Calculated properties

transition-state theory with Eckart tunneling on PW6B95-D3(BJ)//ωB97X-D3(BJ) gives the gas-phase protolysis SnCl3F + HF → SnCl2F2 + HCl (remark: the same calculation in ωB97M-V missed its lab check on rates) a common logarithm of the high-pressure limiting rate coefficient in cm³ molecule⁻¹ s⁻¹ at 100 °C of -21.4, a common logarithm of the high-pressure limiting rate coefficient in cm³ molecule⁻¹ s⁻¹ at 200 °C of -19.6, a common logarithm of the high-pressure limiting rate coefficient in cm³ molecule⁻¹ s⁻¹ at 300 °C of -18.5 and a common logarithm of the high-pressure limiting rate coefficient in cm³ molecule⁻¹ s⁻¹ at 400 °C of -17.6.
transition-state theory with Eckart tunneling on r2SCAN-D4//ωB97X-D3(BJ) gives the gas-phase protolysis Hf(N(CH3)2)4 + H2O2 → Hf(N(CH3)2)3(OOH) + HN(CH3)2 (remark: the same calculation in ωB97M-V missed its lab check on rates; part of the path wasn't followed, so the barrier may be higher; overstated, as the saddle lies below the reactants) a common logarithm of the high-pressure limiting rate coefficient in cm³ molecule⁻¹ s⁻¹ at 100 °C of -9.4, a common logarithm of the high-pressure limiting rate coefficient in cm³ molecule⁻¹ s⁻¹ at 200 °C of -9.4, a common logarithm of the high-pressure limiting rate coefficient in cm³ molecule⁻¹ s⁻¹ at 300 °C of -9.7 and a common logarithm of the high-pressure limiting rate coefficient in cm³ molecule⁻¹ s⁻¹ at 400 °C of -10.2.
transition-state theory with Eckart tunneling on ωB97M-V//ωB97X-D3(BJ) gives the gas-phase ligand-exchange reaction Rh(CH2CHCH2)3 + GeH4 → RhH(CH2CHCH2)2 + GeH3CH2CHCH2 (remark: not checked against measurements; part of the path wasn't followed, so the barrier may be higher) a common logarithm of the high-pressure limiting rate coefficient in cm³ molecule⁻¹ s⁻¹ at 100 °C of -27.3, a common logarithm of the high-pressure limiting rate coefficient in cm³ molecule⁻¹ s⁻¹ at 200 °C of -24.5, a common logarithm of the high-pressure limiting rate coefficient in cm³ molecule⁻¹ s⁻¹ at 300 °C of -22.6 and a common logarithm of the high-pressure limiting rate coefficient in cm³ molecule⁻¹ s⁻¹ at 400 °C of -21.3.
transition-state theory with Eckart tunneling on CCSD(T)//ωB97X-D3(BJ) predicts that the gas-phase protolysis SiCl4 + (CH3)2NNH2 → SiCl3NHN(CH3)2 + HCl (remark: the same calculation in ωB97M-V missed its lab check on rates) has a common logarithm of the high-pressure limiting rate coefficient in cm³ molecule⁻¹ s⁻¹ at 100 °C of -25.3, a common logarithm of the high-pressure limiting rate coefficient in cm³ molecule⁻¹ s⁻¹ at 200 °C of -23.1, a common logarithm of the high-pressure limiting rate coefficient in cm³ molecule⁻¹ s⁻¹ at 300 °C of -21.7 and a common logarithm of the high-pressure limiting rate coefficient in cm³ molecule⁻¹ s⁻¹ at 400 °C of -20.7.
transition-state theory with Eckart tunneling on CCSD(T)//ωB97X-D3(BJ) predicts that the gas-phase conversion of SiCl(CH3)(NH2)2 to SiCl(NH2)3 via protonolysis by NH3 with release of CH4 (remark: the same calculation in ωB97M-V missed its lab check on rates) has a common logarithm of the high-pressure limiting rate coefficient in cm³ molecule⁻¹ s⁻¹ at 100 °C of -37.4, a common logarithm of the high-pressure limiting rate coefficient in cm³ molecule⁻¹ s⁻¹ at 200 °C of -32.8, a common logarithm of the high-pressure limiting rate coefficient in cm³ molecule⁻¹ s⁻¹ at 300 °C of -29.7 and a common logarithm of the high-pressure limiting rate coefficient in cm³ molecule⁻¹ s⁻¹ at 400 °C of -27.4.
transition-state theory with Eckart tunneling on r2SCAN-D4//ωB97X-D3(BJ) gives the gas-phase conversion of MoI4 to Mo(OOH)I3 via protonolysis by H2O2 with release of HI (remark: the same calculation in ωB97M-V missed its lab check on rates) a common logarithm of the high-pressure limiting rate coefficient in cm³ molecule⁻¹ s⁻¹ at 100 °C of -16.8, a common logarithm of the high-pressure limiting rate coefficient in cm³ molecule⁻¹ s⁻¹ at 200 °C of -16.2, a common logarithm of the high-pressure limiting rate coefficient in cm³ molecule⁻¹ s⁻¹ at 300 °C of -15.8 and a common logarithm of the high-pressure limiting rate coefficient in cm³ molecule⁻¹ s⁻¹ at 400 °C of -15.4.
transition-state theory with Eckart tunneling on PBE0-D3(BJ)//ωB97X-D3(BJ) predicts that the gas-phase ligand-exchange reaction Ga(CH3)3 + SiCl(CH3)3 → Ga(CH3)2Cl + Si(CH3)4 (remark: not checked against measurements) has a common logarithm of the high-pressure limiting rate coefficient in cm³ molecule⁻¹ s⁻¹ at 100 °C of -33.2, a common logarithm of the high-pressure limiting rate coefficient in cm³ molecule⁻¹ s⁻¹ at 200 °C of -29.4, a common logarithm of the high-pressure limiting rate coefficient in cm³ molecule⁻¹ s⁻¹ at 300 °C of -26.9 and a common logarithm of the high-pressure limiting rate coefficient in cm³ molecule⁻¹ s⁻¹ at 400 °C of -25.1.
transition-state theory with Eckart tunneling on PW6B95-D3(BJ)//ωB97X-D3(BJ) predicts that the gas-phase conversion of HfH2(CH3O)2 to HfH3(CH3O) via protonolysis by H2 with release of CH3OH (remark: the same calculation in ωB97M-V missed its lab check on rates; in ωB97M-V at 300 °C it's limited by the products' separation, so only an upper bound) has a common logarithm of the high-pressure limiting rate coefficient in cm³ molecule⁻¹ s⁻¹ at 100 °C of -36.1, a common logarithm of the high-pressure limiting rate coefficient in cm³ molecule⁻¹ s⁻¹ at 200 °C of -30.1, a common logarithm of the high-pressure limiting rate coefficient in cm³ molecule⁻¹ s⁻¹ at 300 °C of -26.3 and a common logarithm of the high-pressure limiting rate coefficient in cm³ molecule⁻¹ s⁻¹ at 400 °C of -23.9.